Al4RhIr2Ti (#166), gallium-for-aluminum substitution (Ga_Al) (8-fold site), 1 in every 16 substituted / PET-OMat-S (machine-learned potential) (remark: not the ground state) / substitution energy 0.45 eV
Al4Cu2Ti (#160), molybdenum-for-titanium substitution (Mo_Ti), 1 in every 4 substituted / vdW-DF3-opt2 (remark: doubtful: it includes the strain energy of another functional's geometry) / substitution energy 0.12 eV
211 MAX phase AlNb2C, bromine-for-carbon substitution (Br_C), 1 in every 8 substituted / DFT (PBEsol) / substitution energy 5.36 eV
CdPb2S2Se (#139), aluminum-for-lead substitution (Al_Pb), 1 in every 10 substituted / BEEF-vdW (remark: doubtful: it includes the strain energy of another functional's geometry) / substitution energy -0.07 eV
trirutile V2WO6, selenium-for-vanadium substitution (Se_V), 1 in every 8 substituted / HSE06 hybrid DFT (remark: doubtful: it includes the strain energy of another functional's geometry) / substitution energy 7.99 eV
SrBaCl4 (#166), iodine-for-chlorine substitution (I_Cl) (10-fold site), 1 in every 16 substituted / r2SCAN meta-GGA / substitution energy 1.47 eV
Sc2S3 (#70), lanthanum-for-scandium substitution (La_Sc) (site 2 of 2), 1 in every 16 substituted / r2SCAN+SOC (remark: doubtful: it includes the strain energy of another functional's geometry) / substitution energy 0.07 eV
SnPbS2 (#14), indium-for-lead substitution (In_Pb), 1 in every 8 substituted / r2SCAN+rVV10 / substitution energy 0.73 eV
Cd3Mg3Se2Te4 (#156), vanadium-for-cadmium substitution (site 1 of 3), 1 in every 9 substituted / r2SCAN meta-GGA / substitution energy 0.59 eV
CrVO4-type AlPO4, tin-for-phosphorus substitution (Sn_P), 1 in every 8 substituted / DFT-LDA (remark: doubtful: it includes the strain energy of another functional's geometry) / substitution energy 6.88 eV
Ga4Cu3InO8 (#25), lead-for-gallium substitution (Pb_Ga) (site 1 of 2), 1 in every 8 substituted / vdW-DF2 / substitution energy 3.51 eV
Hf5BN4 (#87), selenium-for-nitrogen substitution (Se_N), 1 in every 12 substituted / optB88-vdW (remark: doubtful: it includes the strain energy of another functional's geometry) / substitution energy 4.46 eV
GaIn4N5 (#160), antimony-for-nitrogen substitution (Sb_N) (site 5 of 5), 1 in every 15 substituted / MACE-MPA-0 (machine-learned potential) / substitution energy 2.90 eV
Ga3InPAs3 (#25), beryllium-for-gallium substitution (Be_Ga) (next to 3 As and 1 P), 1 in every 12 substituted / DFT (PBEsol) (remark: doubtful) / substitution energy 0.61 eV
CuKCs4O2Se (#123), iodine-for-selenium substitution (I_Se), 1 in every 4 substituted / PBEsol+D3(BJ) (remark: doubtful: it includes the strain energy of another functional's geometry) / substitution energy -0.17 eV
PtHfS2Se2 (#164), bromine-for-selenium substitution (Br_Se), 1 in every 8 substituted / DFT-LDA (remark: doubtful: it includes the strain energy of another functional's geometry) / substitution energy 0.27 eV
SnGe4Se2Te3 (#160), antimony-for-selenium substitution (Sb_Se) (site 1 of 2), 1 in every 8 substituted / DFT (PBEsol) / substitution energy 0.76 eV
rhombohedral Bi, substitutional antimony (Sb_Bi), 1 in every 32 substituted / r2SCAN meta-GGA / substitution energy 0.01 eV
MnLa2MgO6 (#148), copper-for-magnesium substitution (Cu_Mg), 1 in every 4 substituted / r2SCAN meta-GGA / substitution energy 5.00 eV
Au2Cu13 (P-1), Pd substituting for Au, 1 in 4 / DFT (PBEsol) / substitution energy -0.29 eV
NbCu2 (P6/mmm), Mo substituting for Nb, 1 in 12 / HSE06 hybrid DFT (remark: doubtful: it includes the strain energy of another functional's geometry) / substitution energy 1.18 eV
Mg3HgS4 (Cmmm), N substituting for S (next to 2 Hg and 4 Mg), 1 in 16 / r2SCAN meta-GGA (remark: doubtful) / substitution energy 3.52 eV
Ti (P6/mmm), Bi substituting for Ti (11-fold site), 1 in 36 / SevenNet-l3i5 (machine-learned potential) / substitution energy -0.69 eV
Al6As5Sb (#25), germanium-for-aluminum substitution (Ge_Al) (site 1 of 4), 1 in every 12 substituted / r2SCAN meta-GGA / substitution energy 1.86 eV
Ga2Ag2S3Te (#5), germanium-for-gallium substitution (Ge_Ga), 1 in every 8 substituted / DFT (PBEsol) / substitution energy 1.58 eV
Sc4RhNi2Zn (R-3m), Ag substituting for Rh, 1 in 4 / SOGGA / substitution energy 1.61 eV
Ga3Pd2RhMg3 (#189), lithium-for-magnesium substitution (Li_Mg), 1 in every 9 substituted / TM (remark: doubtful: it includes the strain energy of another functional's geometry) / substitution energy 0.29 eV
MgGeSn2O6 (#146), bismuth-for-tin substitution (Bi_Sn) (site 1 of 2), 1 in every 8 substituted / DFT (PBEsol) / substitution energy 1.63 eV
RhTiAs (#62), manganese-for-titanium substitution (Mn_Ti), 1 in every 8 substituted / DFT (PBEsol) / substitution energy 2.26 eV
V6FeIr (Pm-3), Al substituting for Fe, 1 in 4 / r2SCAN-L (remark: doubtful: it includes the strain energy of another functional's geometry) / substitution energy -0.29 eV
Zn12Ag3Ti (#123), gold-for-silver substitution (Au_Ag) (site 1 of 2), 1 in every 6 substituted / r2SCAN meta-GGA / substitution energy -0.47 eV
PuSrO4 (#166), nitrogen-for-oxygen substitution (N_O) (4-fold site), 1 in every 16 substituted / HSE06 hybrid DFT (remark: doubtful: the cells may be in different spin or electronic states, so their differences needn't come from the stated change) / substitution energy 3.79 eV